Calculated properties

Q: What does MACE-MPA-0 (machine-learned potential) give for a N-on-O substitution (site 1 of 2) in 9R-BaRuO3 (space group R-3m) (on 1 of 18 sublattice sites)?
A: The energy of substitution is 2.52 eV.

Task: estimate the HSE06 result for the (11-20) face of Hf4InGaN2 (space group P-6m2) (film thickness 4.8 Å).
Answer: work function Φ 3.55 eV

Task: estimate the HSE06 result for neutral interstitial Hf in Sc14HfTi (space group Amm2) (32 atoms per supercell, pure elements as reference) (remark: doubtful: it includes the strain energy of another functional's geometry).
Answer: defect formation energy 1.81 eV

Task: estimate the r²SCAN result for a Se-on-O substitution (3-fold site) in benitoite-type BaSi4O9 (on 1 of 18 sublattice sites).
Answer: lattice parameter a 6.619 Å, cell parameter along the c axis 9.552 Å, average bond length at the dopant site (2 nearest neighbors) 2.382 Å and relative variation of the volume per atom 5.620 %

Q: What does rSCAN give for a Sn-on-Lu substitution in LuVO4 (space group C2/c) (on 1 of 4 sublattice sites) (remark: doubtful: it includes the strain energy of another functional's geometry)?
A: The energy of substitution is 7.12 eV.

Task: estimate the PET-OMat-S (machine-learned potential) result for Zn substituting for In in ScInS2 (space group R-3m) (1 in 7) (remark: doubtful: the cell's symmetry or starting geometry may have kept it from a lower structure).
Answer: energy of substitution 1.01 eV

Q: What does r²SCAN give for YZrBi (space group P4/nmm)?
A: The calculated bandgap is 0.00 eV.

Task: estimate the PBEsol+DMFT result for a 2D sheet of YCuMnTe3 (space group Cmcm) (number of layers: 2).
Answer: calculated bandgap 0.00 eV